Simulation summary

## magnesium monoxide, Li$_{Mg}$-V$_{Mg}$ complex, charge 0, spin 1/2, about C2v symmetry, nucleus: Li with 6 O at 1.90 to 2.23 Å, part of the defect, 2.07 Å from the atom with the most spin
HSE06 results
⁷Li principal hyperfine coupling constant of smallest magnitude: -1.78 MHz
⁷Li principal hyperfine coupling constant of intermediate magnitude: -8.47 MHz
largest-magnitude principal value of the ⁷Li hyperfine tensor: -10.9 MHz

## gallium monoarsenide, O$_{As}$-Sn$_{Ga}$ complex, lowest-energy configuration for each charge state
HSE06 results
lowest principal elastic dipole moment at charge 0 (positive sign: defect expands the lattice): -10.3 eV
intermediate eigenvalue of the elastic dipole tensor in charge state 0 (positive for lattice expansion): -10.3 eV
largest eigenvalue of the defect force-dipole tensor at charge 0 (positive when the defect expands the lattice): 5.0 eV

## gaseous CF3CF2CH3, name: 1,1,1,2,2-pentafluoropropane
binary-encounter-Bethe (BEB) theory on G0W0 levels//ωB97X-D3(BJ) results
remark: not checked against measurements
total electron-impact ionization cross section at 15 eV: 0.0715 Å²
total electron-impact ionization cross section at 20 eV: 1.39 Å²
total electron-impact ionization cross section at 30 eV: 4.85 Å²
total electron-impact ionization cross section at 50 eV: 8.85 Å²
total electron-impact ionization cross section at 70 eV: 10.6 Å²
total electron-impact ionization cross section at 100 eV: 11.3 Å²

## bare AlN(10-10), surface Al atom (bonded to 3 N, and to O of the adsorbate; level with the adsorbate-free surface's top heavy atom; one of 5 alike) beside reacted W(CO)6 (split into C6O5W (on Al and N) and O (on Al)), coverage 1.08 per nm²
r2SCAN on r2SCAN+rVV10 geometries results
remark: other products may be lower
ground-state Bader charge of Al: 2.42 e
Bader atomic charge q(Al) in the core-hole final state, hole charge counted: 2.72 e
spread of the Al 2p3/2 initial-state shifts across like atoms (highest minus lowest): 0.96 eV

## monoclinic zirconium(IV) oxide [P2$_{1}$/c], N$_{O}$-Ta$_{Zr}$ complex, charge state 0, at the O site coordinated by 4 Zr at 2.15–2.27 Å
r²SCAN results
Q_O (Bader, single atom at r = 3.1 Å from the defect centre): -1.29 e
Q_O (Bader, single atom at r = 3.2 Å from the defect centre): -1.29 e
O Bader charge averaged over 2 atoms located 3.4 Å from the center of the defect: -1.30 e
Q_O (Bader, single atom at r = 3.5 Å from the defect centre): -1.36 e
Q_O (Bader, single atom at r = 3.7 Å from the defect centre): -1.36 e
Q_Zr (Bader, single atom at r = 4.6 Å from the defect centre): 2.66 e

## wurtzite beryllium monoxide, point defect Ar$_{i}$
r2SCAN with HSE06 band edges results
remark: the carriers may be the host's own; a lower state may be missing; a charge may not be stable; an unsure finite-size correction; the host's gap may be too narrow
charge-state transition level (2−/4−) referenced to the VBM: 9.39 eV
charge-state transition level (2−/4−) under the CBM: 0.17 eV

## hexagonal lanthanum sesquioxide [P-3m1], F$_{O}$-Zr$_{La}$ complex, charge -1, spin 1/2, on the O site with 6 La at a mean 2.73 Å, about C1 symmetry, nucleus: La with 6 O at 2.35 to 2.93 Å and 1 F at 2.77 Å, with the most spin
HSE06 results
remark: the cell is far too small for this state
atomic spin population (Voronoi partitioning): 0.118 electrons
s-orbital spin population in the atom's PAW sphere: 0.001 electrons
site-projected net spin of p character (PAW sphere): 0.005 electrons
d-projected spin magnetization within the atom's PAW sphere: 0.044 electrons
atomic f spin population ρ$_{f}$ (PAW sphere): 0.011 electrons

## Ge–O bond cleavage in Ge(OH)-OGeOH (a cluster model of GeO) by F⁻ in aqueous solution, 3 added explicit waters, c(etchant) = 1 mol/L, along the associative path
PBE0-D3(BJ)/SMD//B3LYP-D4 results
remark: this method missed its lab check; the change with temperature is unreliable; counts from a minimum that may not be reached
log10 of the Eyring rate constant per bond (s⁻¹) at 80 °C and 1 M etchant: 3.3

## Mg and Zr co-doped wurtzite GaN (16.7% and 16.7% of cation sites, respectively), uniform switching path through layered-hexagonal, (0001) film, ε$_{biax}$ = 0%, one quasirandom Ga$_{32}$Mg$_{8}$Zr$_{8}$N$_{48}$ cell
HSE06 on r2SCAN+rVV10 geometries results
calculated energy band gap (at the transition state): 2.51 eV

## Si$_{2}$H$_{6}$* → SiH$_{3}$SiH$_{2}$* + H* on Si-terminated IrSi(011) (b < a < c) with 5.1 F nm⁻² preadsorbed, surface cell area 1.57 nm²
optB88-vdW//rev-vdW-DF2 results
remark: the same calculation in rev-vdW-DF2 missed its lab check on clean surfaces' barriers; a bond is so stretched that an adsorbate may be little more than its pieces
reverse E$_{a}$ relative to isolated adsorbed products: 1.55 eV

## transition state of the gas-phase protolysis Ir(CH2CHCHCH2)Cp + CH3OH → Ir(CH2CHCHCH2)(CH3O) + CpH, singlet-state reaction
ωB97X-D3(BJ) results
r(Ir–C) for the bond being broken: 2.32 Å
Ir-C Mayer bond order (breaking bond): 0.94
r(H–O) for the bond being broken: 1.21 Å
H-O Mayer bond order (breaking bond): 0.41
length of the forming Ir–O bond: 2.03 Å
Mayer's bond order for the nascent iridium-oxygen bond: 0.50

## amorphous indium tin zinc oxide (In:Sn:Zn = 4:1:1 in atomic ratio) with interstitial hydrogen, avg. over sites
HSE06 (relaxed in HSE06) results
remark: a learned potential made the glass; not checked against measurements; only 5 of 18 sites gave a value; in r2SCAN it would probably ionise first at some sites; a larger cell would probably lower r2SCAN's barrier at most sites
lowest elementary-step barrier for H leaving a metal to become a hydroxyl, charge -1: 0.83 eV

## Ca- and Nb-codoped o-HfO$_{2}$ (Pca2₁), Ca at 6.25% and Nb at 12.5% of the cation sublattice, zero stress, one Hf$_{26}$Nb$_{4}$Ca$_{2}$O$_{64}$ special quasirandom structure (SQS)
r²SCAN results
remark: not checked against measurements
calculated energy band gap (counting any defect levels): 3.48 eV

## reaction Ir(CH2CHCHCH2)(Cp)* → Ir(cyclo[CCHCHCHCH])(CH2CHCHCH2)* + H* on Ir(111) precovered with 7.4 O per nm², surface cell area 1.61 nm²
rev-vdW-DF2 results
d$_{TS}$(C-H), breaking bond: 1.65 Å
ν$_{imag}$ of the transition state (magnitude, slab frozen): 789 cm^-1
net Bader charge of the adsorbate at the transition state: 0.38 e
ZPE correction to the forward barrier: -0.15 eV

## C_O-F complex near the a-HfO$_{2}$/a-In$_{2}$O$_{3}$ interface, a-In$_{2}$O$_{3}$ side of interface 1, d = 6.4 Å
r²SCAN results
remark: one site in one model; includes a wider rearrangement of the stack; a lower state of another sort isn't counted; an unsure charge correction; its depth differs with its charge; not checked against measurements
detachment energy of fluorine as a free atom when the Fermi level lies at the valence band edge of amorphous In$_{2}$O$_{3}$: 3.20 eV
dissociation energy for release of a free F atom, E$_{F}$ at midgap of a-In$_{2}$O$_{3}$: 3.76 eV
detachment energy of fluorine as a free atom when the Fermi level lies at the conduction band edge of amorphous In$_{2}$O$_{3}$: 4.32 eV

## α-quartz silicon(IV) oxide, Mg$_{Si}$-Na$_{i}$ complex, charge 0, spin 1/2, about C1 symmetry, nucleus: Mg with 4 O at 1.82 to 1.97 Å, part of the defect, 1.97 Å from the atom with the most spin
DD-PBE0 on HSE06 geometries results
remark: the sign means little, as η is near 1
magnesium-25 quadrupole coupling constant eQV_zz/h: -19.7 MHz